DFT results

Q: What does r2SCAN+rVV10 give for SiHMe3 adsorbed on α-cristobalite SiO2(101) with 4.9 F per nm² (coverage 0.61 per nm², intact)?
A: The deformation energy of the surface is 0.01 eV, the distortion energy of the adsorbate, E_dist,ads is 0.00 eV, the E_int between the deformed adsorbate and surface is -0.40 eV and the adsorption energy contribution from nonlocal vdW correlation is -0.24 eV.

Task: estimate the r2SCAN+rVV10 result for F₂ on GaN(0001), top Ga atoms three-quarters NH₂-terminated and one-quarter NH₃-terminated (coverage 0.95 per nm², intact) (remark: the slab has an unscreened polarization field; at best metastable, as a reacted form is lower in r2SCAN+rVV10).
Answer: deformation energy of the surface 0.01 eV, distortion energy of the adsorbate, E_dist,ads 0.02 eV, E_int between the deformed adsorbate and surface -0.17 eV, adsorption energy contribution from nonlocal vdW correlation -0.06 eV, change in vibrational zero-point energy (ZPE) due to adsorption 0.00 eV and maximum adsorbate vibrational wavenumber (harmonic approximation) 749 cm-1